Calculated properties

[r2SCAN] Ag2 Al3 Cu1 Mo1 W1 (Pm), 2/2 superlattice: mean atomic volume = 15.1 Å^3/atom
[MACE-MPA-0 (machine-learned potential)] Cd1 Mn1 Se2 (P-3m1), 1/1 superlattice: bulk modulus K = 64 GPa
[SevenNet-l3i5 (machine-learned potential)] Ba1 H1 In1 Sn1 (P3m1): enthalpy of formation = -0.48 eV atom⁻¹
[mBEEF] TlSnBi (P3m1): electronic DOS in a window of about ±0.4 eV centered on the Fermi energy = 0.482 states/eV per atom